{"formula": "tetragonal W₅Si₃", "sg": "I4/mcm, tetragonal", "case": "W₅Si₃ structure, under uniaxial tensile stress along [110]", "xc": "DFT-r2SCAN", "remark": "past the first instability in r2SCAN", "bond distance r_W–Si (bond with the largest elongation, ε_tensile = 12.5%) [Å]": 2.769, "bond distance r_W–Si (bond with the largest elongation, ε_tensile = 15%) [Å]": 2.843, "bond distance r_W–Si (bond with the largest elongation, ε_tensile = 17.5%) [Å]": 2.919, "bond distance r_W–Si (bond with the largest elongation, ε_tensile = 20%) [Å]": 3.093}